Calculated properties

compound, space group, system, theory, remark, result
Sr3Pd4Sb4, Pmmm, "neutral Sr interstitial, 33-atom cell", DFT (PBEsol), -, N(E) within ~0.4 eV of EF 0.331 states/eV per atom
F2Mo3N16Sc15, C2, mid pair, DFT (LDA), -, N(E) within ~0.4 eV of EF 0.293 states/eV per atom
MgNi2, Fd-3m, -, AM05, -, N(E) within ~0.4 eV of EF 0.893 states/eV per atom
RhSi3Y3, P-1, "neutral silicon vacancy (next to 3 Rh, 1 Si and 5 Y), simulation box of 28 atoms", hybrid DFT (HSE06), -, N(E) within ~0.4 eV of EF 0.456 states/eV per atom
Mg4Au2Ag3, P-3m1, "neutral Au vacancy, 36-atom cell", rMS-RPBEl, -, N(E) within ~0.4 eV of EF 0.283 states/eV per atom
AsNV2, P63/mmc, -, DFT (PBEsol), -, N(E) within ~0.4 eV of EF 0.747 states/eV per atom
PdRh5Se8, F222, "substitutional tellurium impurity at the selenium site (next to 1 Pd and 3 Rh), sublattice concentration 1/16", DFT (r2SCAN), -, N(E) within ~0.4 eV of EF 0.507 states/eV per atom
Hf2Ir6Sc3Zr, Cmmm, -, HSE03, -, "N(E) within ~0.4 eV of EF 0.382 states/eV per atom; E_mix (ref. ScHfIr2 and ScZrIr2, both P4/mmm) 1.144 meV per atom"
MoS8Ta2W, P3m1, "substitutional selenium impurity at the sulfur site (site 6 of 8), sublattice concentration 1/32", v2-sregTM, -, N(E) within ~0.4 eV of EF 0.326 states/eV per atom
AgCo4Ta, F-43m, "neutral oxygen interstitial, simulation box of 24 atoms", hybrid DFT (HSE06), "doubtful: the cells may be in different spin or electronic states, so their differences needn't come from the stated change", N(E) within ~0.4 eV of EF 0.293 states/eV per atom; spin polarisation of the electronic states near the Fermi level -8.00 %; total magnetization of the cell 25.83 μB; largest local spin magnetic moment μ_spin 2.051 μB
RhPd3, I4/mmm, -, hybrid DFT (HSE06), -, N(E) within ~0.4 eV of EF 0.577 states/eV per atom; spin polarisation of the electronic states near the Fermi level -70.54 %; largest local spin magnetic moment μ_spin 1.586 μB
MoNbS2Se2, P-6m2, "neutral molybdenum vacancy, simulation box of 24 atoms", GFN1-xTB (tight binding), doubtful: it relaxed to a cell whose proportions differ from the given one's by over 8%, N(E) within ~0.4 eV of EF 0.832 states/eV per atom
S3TeY4, Cmmm, -, DFT (PBEsol), -, N(E) within ~0.4 eV of EF 0.386 states/eV per atom
Ba5Ga2Al3Sn, P-6m2, -, DFT (r2SCAN), -, N(E) within ~0.4 eV of EF 0.414 states/eV per atom
SnTi2, P63/mmc, "substitutional erbium impurity at the tin site, doped with 16.7% erbium", hybrid DFT (HSE06), "doubtful: the cells may be in different spin or electronic states, so their differences needn't come from the stated change", N(E) within ~0.4 eV of EF 0.480 states/eV per atom
TaCo2Al, Fm-3m, "In substituting for Ta, 1 in 8", DFT (r2SCAN), -, N(E) within ~0.4 eV of EF 0.249 states/eV per atom; spin polarisation of the electronic states near the Fermi level 85.53 %; total magnetization of the cell 14 μB; largest local spin magnetic moment μ_spin 1.149 μB
MgCuIn4, I4/mcm, "neutral Cu-on-In antisite, 24-atom cell", hybrid DFT (HSE06), -, N(E) within ~0.4 eV of EF 0.304 states/eV per atom
IrPdRu, P3m1, -, DFT (PBEsol), -, N(E) within ~0.4 eV of EF 1.051 states/eV per atom
Au4In3MgSr2, C222, -, DFT (r2SCAN), -, N(E) within ~0.4 eV of EF 0.473 states/eV per atom
N3Ti4Zn, P63/mmc, -, DFT (PBEsol), -, N(E) within ~0.4 eV of EF 0.468 states/eV per atom; isotropic shear modulus μ (Hill approximation) 127.1 GPa; Young's modulus (Voigt–Reuss–Hill average) 315.1 GPa; c11 403.2 GPa; c12 105.2 GPa; c13 120.3 GPa
Ga5Ti2, P4/mbm, "neutral gallium on the titanium site, simulation box of 42 atoms", hybrid DFT (HSE06), -, N(E) within ~0.4 eV of EF 0.382 states/eV per atom
Mo3NbS6Se2, Pm, -, GFN1-xTB (tight binding), -, N(E) within ~0.4 eV of EF 0.414 states/eV per atom
BaCu2GaSe4, I-42m, "neutral Ga-on-Cu antisite, 32-atom cell", DFT (r2SCAN), -, N(E) within ~0.4 eV of EF 0.253 states/eV per atom
MoSiTi, Pnma, -, hybrid DFT (HSE06), -, N(E) within ~0.4 eV of EF 0.366 states/eV per atom
C4Ta2Ti3, C2/m, "substitutional lead impurity at the tantalum site, sublattice concentration 1/6", DFT (r2SCAN), -, N(E) within ~0.4 eV of EF 0.311 states/eV per atom
A15 Nb3Ge, Pm-3n, "V substituting for Ge, 1 in 8", hybrid DFT (HSE06), -, N(E) within ~0.4 eV of EF 0.802 states/eV per atom
Al2NiO4, I41/amd, "substitutional lithium impurity at the aluminum site, sublattice concentration 1/8", hybrid DFT (HSE06), -, N(E) within ~0.4 eV of EF 0.071 states/eV per atom; spin polarisation of the electronic states near the Fermi level -99.98 %; total magnetization of the cell 10 μB; largest local spin magnetic moment μ_spin 2.066 μB
NbRh, P4/mmm, "Pd substituting for Rh, 12.5% Pd", DFT (r2SCAN), -, N(E) within ~0.4 eV of EF 0.801 states/eV per atom
AlC2InV4, P-6m2, "neutral indium on the aluminum site, simulation box of 32 atoms", DFT (PBEsol), -, N(E) within ~0.4 eV of EF 0.600 states/eV per atom
LaAg8Zn4, C2/m, "neutral Ag interstitial, 26-atom cell", HISS, -, N(E) within ~0.4 eV of EF 0.298 states/eV per atom
CoPdGe4, R-3m, "Ir substituting for Co, 1 in 4", r2SCAN-L, -, N(E) within ~0.4 eV of EF 0.372 states/eV per atom
In2LaPd9, P4/mmm, "substitutional gallium impurity at the indium site, sublattice concentration 1/4", DFT (r2SCAN), -, N(E) within ~0.4 eV of EF 0.585 states/eV per atom